First-principles data

According to PBEsol, the (1 0 0) facet of tetragonal Co2HfSi2 [I4/mmm] (thickness t = 3.7 Å) has an E_vac − EF of 4.74 eV.
At the r2SCAN+D4 level, the (10-10) facet of hexagonal LuAl3 [P63/mmc] (thickness t = 10.5 Å) shows an E_vac − EF of 3.54 eV.
At the WC level, the (1 0 0) facet of epsilon-Ti2N [P42/mnm] (thickness t = 5.0 Å) shows an E_vac − EF of 2.59 eV.
According to PBEsol, the (010) surface of Lu2AlGaB8 [Amm2] (4.6 Å film) has an E_vac − EF of 4.12 eV.
At the PBEsol level, the (1 1 0) facet of tetragonal Nb2Mo3 [I4/mmm] (thickness t = 9.0 Å) shows an E_vac − EF of 4.52 eV.
According to PW91, a (110) film of In (about 13 Å thick, with Ta for the outermost In) has an E_vac − EF of 4.76 eV.
At the optB88-vdW level, the (0001) facet of hexagonal ReRu3 [P63/mmc] (thickness t = 6.4 Å) shows an E_vac − EF of 5.19 eV.
At the PBE level, the (0 1 0) facet of orthorhombic FeB4 [Pnnm] (thickness t = 10.5 Å) (remark: doubtful) shows an E_vac − EF of 5.78 eV.
According to LDA, the (001) surface of FeB-type HfSi [Pnma] (5.2 Å film) has an E_vac − EF of 4.38 eV.
According to PBE, a sheet of 3R-MoSSe [R3m] (4 layers) (remark: doubtful) has an E_vac − EF of 3.65 eV.
According to PBE, the (11-20) facet of hexagonal MnSb [P63/mmc] (thickness t = 8.0 Å) has an E_vac − EF of 4.19 eV.
At the r2SCAN+rVV10 level, the (1 1 1) facet of L12 YIn3 (thickness t = 7.9 Å) shows an E_vac − EF of 4.02 eV.